At the r²SCAN+rVV10 level, yttrium aluminum sulfide (YAlS<sub>3</sub>) [Ama2, no. 40] shows an atomic volume of 25.3 Å³/atom.
At the the study of adsorption in HSE06 (starting from r²SCAN's structures) level, a (111) slab of cuprite (Cu<sub>2</sub>O) shows a ΔE<sub>ads</sub>(CO) at the HSE06 level of -1.27 eV.
According to HSE06 hybrid DFT, Bi2ZrO5 [Pnma] has a formation enthalpy of -1.97 eV atom⁻¹.
According to r2SCAN meta-GGA, the SmMg₂Pt (010) surface [Cmcm] has a surface formation energy of 0.95 J/m2.
According to the study of doping limits (r²SCAN, against HSE06's band edges), C2 La1 Li1 N4 [P2<sub>1</sub>/m, no. 11] has an n-type dopability limit below the conduction-band minimum (CBM) of 0.43 eV, a p-type doping limit relative to the valence band maximum of 1.92 eV and a larger of the doping-limit offsets E<sub>C</sub> − E<sub>lim</sub>(n) and E<sub>lim</sub>(p) − E<sub>V</sub> of 1.92 eV.
At the r²SCAN+rVV10 level, PdCd8In15Ge8As32 [I-4] shows a modulus of rigidity of 28 GPa and an E of 73 GPa.
According to r²SCAN+rVV10, hafnium telluride (Hf<sub>3</sub>Te<sub>4</sub>) [P6<sub>3</sub>/m, no. 176] has a bulk elastic modulus of 56 GPa.
At the derived from HSE06, and from the study of doping limits (r²SCAN, against HSE06's band edges) level, chalcopyrite AgAlS<sub>2</sub> shows a separation of the n-type and p-type Fermi-level pinning energies of 2.04 eV.
According to HSE06 hybrid DFT, La8 O26 Pb1 Si6 Sr1 [P3, no. 143] has a calculated smallest valence-to-conduction band separation at the same k-point of 6.18 eV and a calculated SOC-corrected band gap of 5.40 eV.
According to r2SCAN meta-GGA, a (101) slab of ZrPd<sub>2</sub>Al<sub>5</sub> intermetallic [I4/mmm, no. 139] has a work function of 4.59 eV.
According to r²SCAN+rVV10, the (101) surface of MgCdGa [Pnma] has a surface formation energy of 0.88 J/m2.
At the r2SCAN meta-GGA level, Fe7Al3 [P4/mmm] shows a largest site-resolved magnetic moment of 2.70 μ_B, a magnetization of 0.00 T, a spin polarization ratio at the Fermi energy (absolute value) of 0.00 % and a magnetic energy difference ΔE = E<sub>other</sub> − E<sub>FM</sub> (lowest-energy other order) of -8 meV per magnetic atom.